First-principles data

formula	symmetry	case	functional	remark	result
orthorhombic nickel monosilicide	Pnma, No. 62	As-C pair (As on Si's site and C off-centre on a vacant Ni site), MnP type structure, 96-site supercell, 3.09 Å apart, on lattice sites 2.39 Å apart, sharing no host neighbours, C beside 4 Si and 1 Ni	RPBE on rescaled r2SCAN geometries	not checked against measurements; may include binding to the vacancy beside C; the interaction reaches far, so further shells and periodic images may matter	Eb (positive if bound) 0.237 eV
lutetium- and fluorine-doped TiO2 of the α-PbO2 type (1 Lu in place of titanium and 1 F in place of oxygen in 16 formula units)	-	lowest arrangement found, stress-free	PBEsol	the same calculation in r2SCAN+rVV10 missed its lab check; the rutile cell can't hold a distortion that may lower it; these methods wrongly put other TiO2 phases below rutile; the α-PbO2-type cell's phonons weren't tested	energy relative to rutile -25.5 meV per formula unit
an O vacancy with added 2 H near the interface of amorphous HfO2 on amorphous SiO2 (model 2)	-	1.0 Å into the amorphous HfO2 from interface 1	TASK	one site in one model; shallow levels aren't counted; the passivant doesn't stay bonded at the defect; a nearby site is lower; a lower state of another sort isn't counted	stable charge state at the VBM of amorphous HfO2 4 e; equilibrium defect charge in the n-type limit, EF = EC of amorphous HfO2 0.00 e
wurtzite cadmium(II) selenide	P63mc, No. 186	interstitial palladium (Pd(i)), with the pure elements as reservoirs	r2SCAN+rVV10 with HSE06 band edges	a lower state may be missing; not checked against measurements	defect formation enthalpy with the Fermi energy at midgap 1.12 eV; q minimizing the formation energy E_f(q) at EF = Eg/2 above the VBM 0.00 e
pristine Ru(0001)	-	band of the C-H stretch of CH bonded to two C and two Ru (one mode per cell) at the reacting site after the step RuCp2 → Ru(C5H5)* + C5H5*, 1.0 nm² cell	PBEsol	such values missed their lab check in r2SCAN+rVV10; the product may have lower forms	harm. freq. 3025 cm⁻¹
hydroxylated α-Al2O3(0001), with 15.3 bridging OH per nm²	-	C atom (in a molecule with no bond to the surface; bonded to 3 H and N; one of 4 alike) of intact adsorbed SiMe2(NMe2)2, coverage 0.73 per nm²	r2SCAN ΔSCF on r2SCAN+rVV10 geometries	its lab check passed, but had no case like this	EB(C 1s) (adsorbate-free surface E_vac = 0, calibrated to one experimental line) 290.25 eV
reactant complex (RC) for the ligand-exchange reaction GaH(CH3)2 + BH3 → GaH2(CH3) + BH2CH3 in the gas phase	-	singlet	ωB97X-D3(BJ)	-	relative entropy at 298 K and 1 bar (vs. separated reactants) -150.0 J/(mol K); additional inter-reactant Ga–B bond distance 2.21 Å; Mayer bond index of the additional Ga–B bond joining the two reactants 0.34; additional inter-reactant H–B bond distance 1.28 Å; Mayer bond index of the additional H–B bond joining the two reactants 0.54; net charge of the first reactant fragment from Hirshfeld population analysis 0.24 e
gas-phase dissociative ionization e⁻ + InCp3 → InCp2 + Cp⁺ + 2 e⁻	-	-	PBE0-D3(BJ)//ωB97X-D3(BJ)	not checked against measurements	0 K thermochemical limit for the reaction 10.26 eV
α-cristobalite SiO2(101) with 4.9 single silanols per nm²	-	reaction O-H* + GeCl4 + pyridine → O-GeCl3* + pyridine·HCl (first ligand exchange), 1.63 nm² cell	HSE06-D3(BJ)//r2SCAN+rVV10 with a ωB97M-V cluster correction	not checked against measurements	coadsorption energy of the two molecules before reaction (negative when bound) -1.37 eV; energy of reaction ΔEr (reactants and products both separated) -0.33 eV; reaction energy ΔEr before product desorption, referenced to the separated reactants -1.75 eV; energy of desorption of the volatile reaction product 1.42 eV
initial complex formed between RhCl3 and HF in the gas phase before the oxidative-addition step that yields RhHCl3F	-	singlet	ωB97M-V//ωB97X-D3(BJ)	not checked against measurements; a ground state's spin is unsure	ΔH(298 K) relative to separated reactants -49.4 kJ/mol
clean SrO-terminated (001) surface of tetragonal SrTiO3	-	etch step CH3F(g) → CH3 (on 1 O) + F (on 2 Sr), with the surface's Ti-O parted (CH3F breaking its C-F bond), 1.21 nm² cell	ωB97M-V//r2SCAN+rVV10	not checked against measurements	Ea from the adsorbed state 2.18 eV; transition-state energy vs. reactants at infinite separation 1.74 eV; backward reaction barrier 3.42 eV
amorphous HfO2 surface with 6.7 nm⁻² OH, modified by OH→Br replacement at 3.3 nm⁻²	-	recoil ejection of Br from the surface, kick along the outward normal to the Br atom, which has 2 Br-Hf bonds to the surface and lies 2.00 Å below the highest atom, 1.19 nm² cell at 0 K	r2SCAN molecular dynamics	not checked against measurements; a learned potential made the glass	estimated outward kinetic energy of the ejected Br atom after a recoil of 7.567 eV 1.50 eV
bare Rh(111)	-	band of the in-plane vibration of H bonded to three Rh (the higher in wavenumber of 2 such; 2 modes per cell) at the reacting site after the step H2 → H* + H* (H2 dissociates at a bond to H), 1.0 nm² cell	rev-vdW-DF2	not checked against measurements; the product may have lower forms	infrared intensity I⊥ (per cell, field perpendicular to the surface plane) 0.1 km/mol
the reaction AlH(N(CH3)2)2* → AlH(N(CH3)2)* + N(CH3)2* on Al/Cu-terminated θ-CuAl2(101)	-	-	rev-vdW-DF2	-	Al–N distance in the transition state, breaking bond 2.97 Å; absolute value of the transition-state imaginary frequency, frozen slab 95 cm⁻¹; q_Bader(ads) at the TS -0.63 e; ZPVE correction to the forward barrier height -0.07 eV
a-InGaO (In:Ga = 1:1)	-	In atom (bonded to 5 O; 3.63 Å from the defect) at an O vacancy (charge 0; the missing O was bonded to 3 In and 1 Ga; nearest metals In at 1.7 Å, Ga at 1.8 Å, In at 2.2 Å, In at 2.6 Å and Ga at 3.0 Å)	LAK on r2SCAN geometries	such values missed their lab check, which had only other elements; a learned potential made the glass	QCC C_Q for In-115 -124 MHz
underdense amorphous InGaZnO4 of density 5.24 g/cm³	-	O atom (neighbours Zn at 1.90 Å (which has 4 O), In at 2.03 Å (5 O), In at 2.12 Å (3 O); 3.9 Å from the defect) at an O vacancy holding one H (charge 0; as H on metal; the missing O was bonded to 2 Ga and 1 Zn; nearest metals Ga at 1.8 Å, Ga at 1.8 Å, In at 3.0 Å, Zn at 3.1 Å and Zn at 4.0 Å)	LAK on r2SCAN geometries	not checked against measurements; a learned potential made the glass; this form is never the stable one in HSE06	¹⁷O isotropic hyperfine coupling constant -57.1 MHz; ¹⁷O hyperfine tensor eigenvalue closest to zero -46.5 MHz; ¹⁷O hyperfine tensor eigenvalue of second-largest magnitude -47.0 MHz; largest-magnitude principal value of the ¹⁷O hyperfine tensor -77.7 MHz
monoclinic tungstia	P21/c, No. 14	tungsten-site iridium (Ir(W)), in the growth that favours it most, with chemical potentials relative to the elements of -0.66 eV for Ir and -5.96 eV for W	r2SCAN with HSE06 band edges	not checked against measurements	ΔEf(q = +3) with the Fermi energy at the VBM -0.64 eV; ΔEf(q = +2) with the Fermi energy at the VBM 0.10 eV; ΔEf(q = +1) with the Fermi energy at the VBM 1.20 eV; ΔEf(q = 0) with the Fermi energy at the VBM 2.31 eV; ΔEf(q = -1) with the Fermi energy at the VBM 4.02 eV; ΔEf(q = -2) with the Fermi energy at the VBM 6.28 eV
amorphous indium gallium zinc oxide with an atomic ratio of In:Ga:Zn = 1:2:1	-	O atom (bonded to 2 Ga and 1 Zn; to 3 Ga and 1 Zn without the defect; 3.47 Å from the defect) at an O vacancy with one H 3.3 Å away (charge -1; as H on metal; the missing O was bonded to 2 Ga and 1 Zn; the metals nearest to the vacant site are In at 1.5 Å, Ga at 1.8 Å, Zn at 2.1 Å, In at 3.2 Å and Ga at 3.3 Å)	LAK on r2SCAN geometries	such values missed their lab check; a learned potential made the glass; metals trap two of the electrons, and in HSE06 such forms are almost never as stable as charge +1	nuclear quadrupole coupling constant C_Q of ¹⁷O 3.82 MHz
gaseous CeC16H36O4 in the saturated vapor over solid Ce2(OtBu)8	-	molecular crystal, space group P21/c, 2 formula units per primitive cell	rev-vdW-DF2	this method missed its lab check on differences between like compounds; melting and decomposition are ignored; this method overstates metal-organics' vapor pressures, on average over tenfold; a very soft mode may overstate the entropy and pressure; this functional's sublimation energies depend on the pseudopotentials	molar fraction at a saturation vapour pressure of 1 Torr 1
intermediate in the gas-phase exchange of ligands between SnCl2 and Al(C2H5)3 to give Sn(C2H5)Cl and Al(C2H5)2Cl	-	singlet, with both the old and the new bonds	PW6B95-D3(BJ)//ωB97X-D3(BJ)	not checked against measurements	ΔH(298 K) relative to separated reactants -96.8 kJ/mol
diffusion of the interstitial H along the Σ5 (210)[001] symmetric tilt grain boundary in diamond-cubic Si	-	charge 0	r2SCAN	not checked against measurements	energy change on moving the defect from bulk silicon to its segregation site (negative if trapped) -0.41 eV
wurtzite aluminium nitride	P63mc, No. 186	carbon–beryllium complex (C(N)–Be(Al)), charge +4, C1 symmetry, local vibrational mode: the highest of 3, mainly a stretch of N-C	r2SCAN	-	harm. freq. 1190 cm⁻¹; ω_harm (72-site cell, 1 k-point) 1178 cm⁻¹; harmonic LVM frequency (defect carbon as ¹³C instead of ¹²C) 1165 cm⁻¹; harmonic vibrational frequency with one ¹⁴N atom 1.37 Å from the defect's C replaced by ¹⁵N 1176 cm⁻¹
4H-SiC	P63mc	interstitial C next to interstitial O, 4H polytype, charge -2, C1 symmetry, atom: the defect's C, with 1 O, 1 C and 2 Si as neighbours	r2SCAN	-	single-atom spring constant k_max along the stiffest direction with all other atoms clamped 55.0 eV/Å²; self-force constant along the middle principal axis with the rest of the lattice frozen 30.3 eV/Å²; smallest eigenvalue of the on-site force-constant matrix with all other atoms held fixed 19.7 eV/Å²
hydroxylated (111)-oriented MgO slab with 13.1 bridged OH groups per nm²	-	surface O atom (bonded to 2 H and 3 Mg; donating 2 H bonds to O; 0.3 Å above the adsorbate-free surface's top heavy atom) beside reacted WF6 (split into F5OW (with O from the slab, with no bond to the surface) and F (on Mg)), coverage 1.09 per nm²	PBEsol ΔSCF on r2SCAN+rVV10 geometries	its lab check passed, but had no case like this; other products may be lower	EB(O 1s) (adsorbate-free surface E_vac = 0, calibrated to one experimental line) 536.29 eV; O 1s core-level shift with respect to the substrate line 3.92 eV